| compound | space group | system | functional | remark | result |
|---|---|---|---|---|---|
| barium titanium oxide (BaTiO3) | P4mm | tetragonal perovskite structure, in shear on (010) along [100], other stresses relaxed | r2SCAN | in r2SCAN the structure is unstable, or nearly so, even before it's strained | strain energy (at 1.4% shear strain) 1.0 meV/atom; strain energy (at 3.5% shear strain) 6.5 meV/atom; strain energy (at 7% shear strain) 25.9 meV/atom; strain energy (at 10.5% shear strain) 58.3 meV/atom; strain energy (at 14% shear strain) 103.6 meV/atom; strain energy (at 17.5% shear strain) 162.0 meV/atom |
| AlN | P63mc | ordered alloy with Mg on 1 of 8 Al sites, wurtzite structure, neutral Al7MgN8 cell of symmetry P3m1, in shear on (10-10) along [-12-10], other stresses relaxed | r2SCAN | - | strain energy (at 1.4% shear strain) 0.2 meV/atom; strain energy (at 3.5% shear strain) 2.5 meV/atom; strain energy (at 7% shear strain) 12.9 meV/atom; strain energy (at 10.5% shear strain) 31.5 meV/atom; strain energy (at 14% shear strain) 57.3 meV/atom; strain energy (at 17.5% shear strain) 88.6 meV/atom |
| tantalum metal (Ta) | Im-3m | (110)[1-10] shear loading, all other σij = 0 | r2SCAN | - | strain energy (at 11.2% shear strain) 35.1 meV/atom; strain energy (at 11.8% shear strain) 38.7 meV/atom; strain energy (at 14% shear strain) 49.4 meV/atom |
| indium(III) phosphide (InP) | F-43m | under uniaxial tension along [211], all other stress components relaxed | r2SCAN | - | strain energy (at 15% tensile strain) 147.4 meV/atom; strain energy (at 17.5% tensile strain) 192.7 meV/atom; strain energy (at 20% tensile strain) 239.8 meV/atom; strain energy (at 21.2% tensile strain) 263.3 meV/atom; strain energy (at 22.5% tensile strain) 285.9 meV/atom |
| silicon dioxide (SiO2) | P3121 | α-quartz structure, uniaxial tension along [2-1-10], all other stress components relaxed | r2SCAN | - | strain energy (at 1% tensile strain) 0.3 meV/atom; strain energy (at 2.5% tensile strain) 1.9 meV/atom; strain energy (at 5% tensile strain) 7.8 meV/atom; strain energy (at 7.5% tensile strain) 18.6 meV/atom; strain energy (at 10% tensile strain) 35.4 meV/atom; strain energy (at 12.5% tensile strain) 58.7 meV/atom |
| gallium(III) arsenide (GaAs) | F-43m | ordered alloy formed by replacing 1 out of every 8 Ga atoms with Ge, cell formula Ga7GeAs8, SG F-43m, charge 0, tensile axis [111], other σij = 0 | r2SCAN | - | strain energy (at 1% tensile strain) 0.6 meV/atom; strain energy (at 2.5% tensile strain) 3.8 meV/atom; strain energy (at 5% tensile strain) 16.5 meV/atom; strain energy (at 7.5% tensile strain) 37.6 meV/atom; strain energy (at 10% tensile strain) 66.1 meV/atom; strain energy (at 12.5% tensile strain) 100.5 meV/atom |
| silicon (Si) | Fd-3m | ordered alloy formed by replacing 1 out of every 16 Si atoms with Ti, cell formula Si15Ti, SG F-43m, charge 0, shear plane (111), shear direction [11-2], other σij = 0 | r2SCAN | the structure may change to another form before the highest stress | strain energy (at 28% shear strain) 161.1 meV/atom |
| NiAl | Pm-3m | in hydrostatic tension | r2SCAN | - | strain energy (at 0.8% mean linear strain) 3.6 meV/atom; strain energy (at 2% mean linear strain) 21.9 meV/atom; strain energy (at 4% mean linear strain) 81.7 meV/atom; strain energy (at 6% mean linear strain) 172.6 meV/atom; strain energy (at 8% mean linear strain) 288.6 meV/atom |
| Rh | Fm-3m | in shear on (111) along [1-10], other stresses relaxed | r2SCAN | - | strain energy (at 17.5% shear strain) 145.0 meV/atom |
| gallium(III) nitride (GaN) | P63mc | ordered alloy formed by replacing 1 out of every 8 Ga atoms with Cd, wurtzite-type, uncharged Ga7CdN8 cell in space group P3m1, under pure shear stress along [-12-10] on (10-10), remaining stresses relaxed | r2SCAN | run without spin, though a magnetic state lies lower at the highest stress | strain energy (at 1.4% shear strain) 0.6 meV/atom; strain energy (at 3.5% shear strain) 3.6 meV/atom; strain energy (at 7% shear strain) 14.3 meV/atom; strain energy (at 10.5% shear strain) 32.0 meV/atom; strain energy (at 14% shear strain) 56.7 meV/atom; strain energy (at 17.5% shear strain) 87.9 meV/atom |
| cobalt aluminide (CoAl) | Pm-3m | under uniaxial tension along [111], all other stress components relaxed | r2SCAN | run without spin, though a magnetic state lies lower at the highest stress | strain energy (at 15% tensile strain) 192.4 meV/atom; strain energy (at 17.5% tensile strain) 243.6 meV/atom; strain energy (at 20% tensile strain) 296.3 meV/atom; strain energy (at 22.5% tensile strain) 349.7 meV/atom; strain energy (at 25% tensile strain) 403.3 meV/atom; strain energy (at 27.5% tensile strain) 456.4 meV/atom |
| Ru | P63/mmc | in shear on (0001) along [1-100], other stresses relaxed | r2SCAN | - | strain energy (at 1.4% shear strain) 1.6 meV/atom; strain energy (at 3.5% shear strain) 10.1 meV/atom; strain energy (at 7% shear strain) 39.6 meV/atom; strain energy (at 10.5% shear strain) 84.0 meV/atom; strain energy (at 12.2% shear strain) 109.5 meV/atom; strain energy (at 14% shear strain) 135.6 meV/atom |
| Co | P63/mmc | in compression along [0001], other stresses relaxed | PBEsol | - | strain energy (at 12% compressive strain) 220.9 meV/atom; strain energy (at 14% compressive strain) 296.6 meV/atom; strain energy (at 16% compressive strain) 380.0 meV/atom; strain energy (at 17% compressive strain) 423.0 meV/atom; strain energy (at 18% compressive strain) 465.4 meV/atom |
| hafnium mononitride (HfN) | Fm-3m | under uniaxial tension along [100], all other stress components relaxed | r2SCAN | past the first instability in r2SCAN | strain energy (at 8.8% tensile strain) 115.4 meV/atom; strain energy (at 10% tensile strain) 142.4 meV/atom; strain energy (at 11% tensile strain) 164.2 meV/atom; strain energy (at 12.5% tensile strain) 196.6 meV/atom; strain energy (at 15% tensile strain) 249.5 meV/atom |
| carbon (C) | Fd-3m | (001)[110] shear loading, all other σij = 0 | r2SCAN | past the first instability in r2SCAN | strain energy (at 21% shear strain) 401.7 meV/atom; strain energy (at 21.5% shear strain) 415.6 meV/atom; strain energy (at 21.9% shear strain) 427.6 meV/atom; strain energy (at 22.3% shear strain) 441.0 meV/atom |
| magnesia (MgO) | Fm-3m | (111)[11-2] shear loading, all other σij = 0 | r2SCAN | past the first instability in r2SCAN | strain energy (at 42% shear strain) 493.4 meV/atom; strain energy (at 45.5% shear strain) 553.2 meV/atom; strain energy (at 49% shear strain) 612.2 meV/atom |
| zirconium diboride (ZrB2) | P6/mmm | AlB2-type, (0001)[1-100] shear, other stress components relaxed | r2SCAN | - | strain energy (at 1.4% shear strain) 1.6 meV/atom; strain energy (at 3.5% shear strain) 10.1 meV/atom; strain energy (at 7% shear strain) 39.7 meV/atom; strain energy (at 10.5% shear strain) 87.3 meV/atom; strain energy (at 14% shear strain) 150.7 meV/atom; strain energy (at 17.5% shear strain) 227.0 meV/atom |
| gallium(III) phosphide (GaP) | F-43m | under uniaxial tension along [110], all other stress components relaxed | r2SCAN | - | strain energy (at 30% tensile strain) 439.7 meV/atom; strain energy (at 32.5% tensile strain) 484.6 meV/atom |
| tungsten (W) | Im-3m | (112)[11-1] shear loading, all other σij = 0 | r2SCAN | - | strain energy (at 1.4% shear strain) 1.7 meV/atom; strain energy (at 3.5% shear strain) 10.5 meV/atom; strain energy (at 7% shear strain) 40.6 meV/atom; strain energy (at 10.5% shear strain) 87.8 meV/atom; strain energy (at 14% shear strain) 147.7 meV/atom; strain energy (at 17.5% shear strain) 215.4 meV/atom |
| LN (LiNbO3) | R3c | isostructural with LiNbO3, stretched biaxially to equal strains in the (0001) plane, thickness free to change | r2SCAN | past the first instability in r2SCAN | strain energy (at 6% biaxial strain) 44.3 meV/atom; strain energy (at 8% biaxial strain) 74.1 meV/atom; strain energy (at 8.5% biaxial strain) 82.2 meV/atom; strain energy (at 9% biaxial strain) 90.4 meV/atom; strain energy (at 10% biaxial strain) 107.1 meV/atom; strain energy (at 12% biaxial strain) 140.8 meV/atom |
| Al2O3 | R-3c | corundum-type structure, in compression along [2-1-10], other stresses relaxed | r2SCAN | - | strain energy (at 0.8% compressive strain) 0.7 meV/atom; strain energy (at 2% compressive strain) 4.7 meV/atom; strain energy (at 4% compressive strain) 18.9 meV/atom; strain energy (at 6% compressive strain) 42.8 meV/atom; strain energy (at 8% compressive strain) 76.1 meV/atom; strain energy (at 10% compressive strain) 118.5 meV/atom |
| molybdenum (Mo) | Im-3m | under uniaxial tension along [110], all other stress components relaxed | r2SCAN | past the first instability in r2SCAN | strain energy (at 37.5% tensile strain) 1087.4 meV/atom |
| cobalt disilicide (CoSi2) | Fm-3m | fluorite structure, uniaxial compression along [111], other stress components relaxed | r2SCAN | past the first instability in r2SCAN | strain energy (at 19.3% compressive strain) 571.0 meV/atom; strain energy (at 19.7% compressive strain) 599.1 meV/atom; strain energy (at 20% compressive strain) 617.6 meV/atom; strain energy (at 20.5% compressive strain) 649.4 meV/atom; strain energy (at 21% compressive strain) 680.6 meV/atom; strain energy (at 22% compressive strain) 737.1 meV/atom |
| lithium tantalate (LiTaO3) | R3c | LiNbO3-type, (0001)[2-1-10] shear, other stress components relaxed | r2SCAN | - | strain energy (at 1.4% shear strain) 0.6 meV/atom; strain energy (at 3.5% shear strain) 3.9 meV/atom; strain energy (at 7% shear strain) 15.3 meV/atom; strain energy (at 10.5% shear strain) 32.6 meV/atom; strain energy (at 12.2% shear strain) 42.8 meV/atom; strain energy (at 14% shear strain) 53.4 meV/atom |
| lanthanum(III) oxide (La2O3) | P-3m1 | A-type structure, in shear on (0001) along [-12-10], other stresses relaxed | r2SCAN | the structure may change to another form before the highest stress; the indices depend on the axes' setting, which may be turned 180° about c from the usual one | strain energy (at 24.5% shear strain) 87.4 meV/atom; strain energy (at 28% shear strain) 104.6 meV/atom; strain energy (at 31.5% shear strain) 122.2 meV/atom; strain energy (at 35% shear strain) 140.3 meV/atom; strain energy (at 38.5% shear strain) 159.2 meV/atom; strain energy (at 42% shear strain) 179.0 meV/atom |
| HfO2 | P21/c | baddeleyite structure, axes a < b < c, β = 100°, in shear on (110) along [001], other stresses relaxed | r2SCAN | - | strain energy (at 1.4% shear strain) 0.7 meV/atom; strain energy (at 3.5% shear strain) 4.1 meV/atom; strain energy (at 7% shear strain) 16.3 meV/atom; strain energy (at 10.5% shear strain) 36.2 meV/atom; strain energy (at 12.2% shear strain) 48.5 meV/atom; strain energy (at 13.1% shear strain) 55.0 meV/atom |
| silicon nitride (Si3N4) | P63/m | β-Si3N4 structure, uniaxial tensile stress along [2-1-10] | r2SCAN | - | strain energy (at 15% tensile strain) 236.7 meV/atom; strain energy (at 17.5% tensile strain) 314.6 meV/atom; strain energy (at 20% tensile strain) 399.0 meV/atom; strain energy (at 21.6% tensile strain) 455.2 meV/atom; strain energy (at 22.5% tensile strain) 486.9 meV/atom; strain energy (at 23.1% tensile strain) 494.7 meV/atom |
| molybdenum disilicide (MoSi2) | I4/mmm | C11b crystal, compressed along [110], cell otherwise free to relax | r2SCAN | - | strain energy (at 12% compressive strain) 342.9 meV/atom; strain energy (at 14% compressive strain) 479.2 meV/atom |
| titanium disilicide (TiSi2) | Fddd | C54 phase with b < a < c, strained uniaxially along the (001) normal, no lateral cell relaxation | r2SCAN | past the first instability in r2SCAN | strain energy (at 12% tensile strain) 185.4 meV/atom; strain energy (at 15% tensile strain) 261.8 meV/atom; strain energy (at 18% tensile strain) 341.8 meV/atom; strain energy (at 21% tensile strain) 424.0 meV/atom; strain energy (at 24% tensile strain) 507.0 meV/atom; strain energy (at 27% tensile strain) 588.9 meV/atom |
| aluminum (Al) | Fm-3m | biaxial tension, εxx = εyy, σzz = 0, z ⊥ (100) | r2SCAN | - | strain energy (at 9.5% biaxial strain) 90.9 meV/atom; strain energy (at 10% biaxial strain) 97.8 meV/atom |
| NiSi | Pnma | MnP-type structure, axes b < a < c, in compression along [100], other stresses relaxed | r2SCAN | - | strain energy (at 0.8% compressive strain) 0.4 meV/atom; strain energy (at 2% compressive strain) 2.9 meV/atom; strain energy (at 4% compressive strain) 11.4 meV/atom; strain energy (at 6% compressive strain) 27.4 meV/atom; strain energy (at 8% compressive strain) 53.2 meV/atom; strain energy (at 10% compressive strain) 88.1 meV/atom |
| iridium (Ir) | Fm-3m | (110)[1-10] shear loading, all other σij = 0 | r2SCAN | past the first instability in r2SCAN | strain energy (at 14% shear strain) 161.5 meV/atom; strain energy (at 17.5% shear strain) 245.5 meV/atom; strain energy (at 21% shear strain) 341.3 meV/atom; strain energy (at 24.5% shear strain) 444.2 meV/atom; strain energy (at 28% shear strain) 549.6 meV/atom; strain energy (at 29.8% shear strain) 602.4 meV/atom |